Formula & Case & Method & Remark & Result \\
\hline
gaseous V(SMe)4 & name: tetrakis(methanethiolato)vanadium & ωB97M-V//ωB97X-D3(BJ) & not checked against measurements & vertical electron affinity 2.00 eV \\
gaseous CoCp(CO)(py) & name: carbonyl(cyclopentadienyl)(pyridine)cobalt & ωB97M-V//ωB97X-D3(BJ) & not checked against measurements; a ground state's spin is unsure; spin-contaminated & vertical electron affinity 0.12 eV; adiabatic electron affinity 0.56 eV \\
gaseous MnBr(CO)3 & name: bromotricarbonylmanganese & CCSD(T)//ωB97X-D3(BJ) & not checked against measurements; spin-contaminated & vertical electron affinity 1.79 eV; adiabatic electron affinity 2.14 eV; anion vertical detachment energy 2.38 eV \\
gaseous Ti(CF3)4 & name: tetrakis(trifluoromethyl)titanium & ωB97M-V//ωB97X-D3(BJ) & not checked against measurements & vertical electron affinity 3.41 eV; adiabatic electron affinity 4.13 eV; anion vertical detachment energy 4.66 eV \\
gaseous Fe(CO)3(PF3) & name: tricarbonyl(trifluorophosphine)iron & B2GP-PLYP-D3(BJ)//ωB97X-D3(BJ) & not checked against measurements; the double hybrid and the other functionals disagree; a ground state's spin is unsure; spin-contaminated & vertical electron affinity 0.70 eV \\
gaseous Co(NH2)(iPr-amd) & name: amido(N,N'-diisopropylacetamidinato)cobalt & PBE0-D3(BJ)//ωB97X-D3(BJ) & not checked against measurements & vertical electron affinity 0.08 eV; adiabatic electron affinity 0.36 eV; anion vertical detachment energy 0.86 eV \\
gaseous WCp & name: (cyclopentadienyl)tungsten & B2GP-PLYP-D3(BJ)//ωB97X-D3(BJ) & not checked against measurements; a ground state's spin is unsure; a structure keeps a stray imaginary mode; this method's vertical and adiabatic electronic energies are in an impossible order, so at least one is poor & vertical electron affinity 0.79 eV \\